## MgCu2In (Fm-3m, cubic), (110)-oriented surface, 4.4 Å film
DFT-PBEsol results
remark: doubtful
density of states within about 0.2 eV of the Fermi level: 0.317 states/eV per atom

## Fe2Co3Ge (P-3m1, trigonal), (10-10)-oriented surface, 3.4 Å film
DFT-HSE06 results
density of states within about 0.2 eV of the Fermi level: 0.248 states/eV per atom
spin polarisation near the Fermi level: 14.60 %

## Ca3Ga4Si2 (C2/m), (110) surface, 7.8 Å film
HISS results
density of states within about 0.2 eV of the Fermi level: 0.367 states/eV per atom

## IrAu2Zn5 (I4/mmm), (100) surface, 6.0 Å film
DFT-HSE06 results
density of states within about 0.2 eV of the Fermi level: 0.220 states/eV per atom

## HfMo2Ga2, thin film exposing the (100) face, about 10 Å thick (on the ordered crystal's own axes), with Al for the outermost Ga
DFT-r2SCAN results
density of states within about 0.2 eV of the Fermi level: 0.641 states/eV per atom

## BaMg2AuSi (I4mm, tetragonal), (100)-oriented surface, 6.8 Å film
DFT-r2SCAN results
remark: doubtful
density of states within about 0.2 eV of the Fermi level: 0.543 states/eV per atom

## Y2RhZn6 (P-3m1), (11-20) surface, 11.1 Å film
DFT (LDA) results
density of states within about 0.2 eV of the Fermi level: 0.627 states/eV per atom

## La4YSn3 (I4/mcm, tetragonal), (101)-oriented surface, 8.3 Å film
DFT-r2SCAN results
density of states within about 0.2 eV of the Fermi level: 0.967 states/eV per atom

## Nb2Au3 (I4/mmm, tetragonal), (110)-oriented surface, 4.1 Å film
DFT-HSE06 results
density of states within about 0.2 eV of the Fermi level: 0.722 states/eV per atom

## LaCuNiGe2 (I-4m2, tetragonal), (100)-oriented surface, 4.2 Å film
DFT-PBEsol results
remark: doubtful
density of states within about 0.2 eV of the Fermi level: 0.801 states/eV per atom

## CaPtAl (P-62m, hexagonal), (10-10)-oriented surface, 17.8 Å film
DFT-PBEsol results
remark: doubtful
density of states within about 0.2 eV of the Fermi level: 0.448 states/eV per atom

## RuCoCu, thin film exposing the (10-10) face, about 9 Å thick, with Pt for the outermost Cu
DFT-PBEsol results
density of states within about 0.2 eV of the Fermi level: 1.266 states/eV per atom
spin polarisation near the Fermi level: -1.56 %
largest spin moment on one atom: 1.708 μB

## YScSb (P4/nmm, tetragonal), (100)-oriented surface, 4.3 Å film
DFT-PBEsol results
density of states within about 0.2 eV of the Fermi level: 1.736 states/eV per atom

## MgHf2Ni2, thin film exposing the (100) face, about 7 Å thick (on the ordered crystal's own axes), with Zr for the outermost Hf
DFT-r2SCAN results
density of states within about 0.2 eV of the Fermi level: 0.825 states/eV per atom

## Hf2VC3 (I4/mmm), (110) surface, 9.0 Å film
r2SCAN+SOC results
density of states within about 0.2 eV of the Fermi level: 0.280 states/eV per atom

## TiCo2NiSi2 (P21/m), (010) surface, 7.3 Å film
DFT (LDA) results
density of states within about 0.2 eV of the Fermi level: 0.735 states/eV per atom